Computed values

D022 TaAl3 [I4/mmm], Sb substituting for Ta, 1 in 9 by PBEsol -> density of electronic states g(E) within roughly 0.4 eV on either side of the Fermi level 0.331 states/eV per atom
Ba3Ag2 [R-3], Au substituting for Ag, 1 in 12 by PBEsol -> density of electronic states g(E) within roughly 0.4 eV on either side of the Fermi level 0.968 states/eV per atom
Ag3Zn2F8 [C2/m] by BEEF-vdW -> density of electronic states g(E) within roughly 0.4 eV on either side of the Fermi level 0.435 states/eV per atom
Ca4Ag2InGa [R-3m], gallium-site silicon (Si_Ga), 1 in 4 by optPBE-vdW -> density of electronic states g(E) within roughly 0.4 eV on either side of the Fermi level 0.630 states/eV per atom
NiCuAl4 [P-3m1], neutral copper vacancy defect (Vac_Cu), 24-atom cell by r²SCAN -> density of electronic states g(E) within roughly 0.4 eV on either side of the Fermi level 0.372 states/eV per atom
Nb5C4N [R-3m], nitrogen-site oxygen (O_N), 1 in 4 by r²SCAN -> density of electronic states g(E) within roughly 0.4 eV on either side of the Fermi level 0.363 states/eV per atom
Zr2InSn [P4/mmm], indium-site thallium (Tl_In), 1 in 8 by HSE06 -> density of electronic states g(E) within roughly 0.4 eV on either side of the Fermi level 0.420 states/eV per atom
Ta3WCo8 [P3m1], Nb substituting for Ta (next to 12 Co, 1 Ta and 3 W), 1 in 9 by PBEsol -> density of electronic states g(E) within roughly 0.4 eV on either side of the Fermi level 1.456 states/eV per atom